Computed values

| crystal | space group | system | method | remark | result |
|---|---|---|---|---|---|
| 3C-SiC | - | C_Si-C_Si associate, 3C polytype, charge +1, spin 1/2, about Cs symmetry, nucleus: C with 1 C at 1.57 Å and 2 Si at 1.90 Å, with the most spin | r2SCAN on HSE06 geometries | - | Voronoi spin population of the atom 0.673 electrons |
| diamond cubic Si | - | Zn_Si-S_Si associate, charge +1, spin 1/2, about Cs symmetry, nucleus: Si with 3 Si at 2.33 to 2.35 Å and 1 Zn at 2.34 Å, 3.97 Å from the atom with the most spin | HSE06 | probably depends on the cell's size | Voronoi spin population of the atom 0.005 electrons; s contribution to the site's PAW-sphere spin magnetisation -0.001 electrons; PAW-sphere p spin population of the atom 0.001 electrons; atomic d spin population ρ_d (PAW sphere) 0.002 electrons |
| m-HfO2 | - | Y_Hf-N_O associate, charge +3, spin 1/2, on the O site with 3 Hf at a mean 2.08 Å, about C1 symmetry, nucleus: Hf with 7 O at 2.03 to 2.49 Å, 3.41 Å from the atom with the most spin | DD-PBE0 on HSE06 geometries | - | Voronoi spin population of the atom 0.006 electrons |
| HfSiO4 | I41/amd | Al on Si's site next to Ti on Hf's site, charge +1, spin 1, about C1 symmetry, nucleus: Hf with 8 O at 2.05 to 2.29 Å, 2.2 Å from the atom with the most spin | DD-PBE0 on HSE06 geometries | - | Voronoi spin population of the atom -0.009 electrons |
| sapphire (Al2O3) | - | Pd_Al, charge -1, spin 1, about C3 symmetry, nucleus: Pd with 6 O at 2.07 to 2.18 Å, part of the defect and with the most spin | HSE06 | - | Voronoi spin population of the atom 1.390 electrons; s contribution to the site's PAW-sphere spin magnetisation -0.002 electrons; PAW-sphere p spin population of the atom -0.003 electrons; atomic d spin population ρ_d (PAW sphere) 1.389 electrons |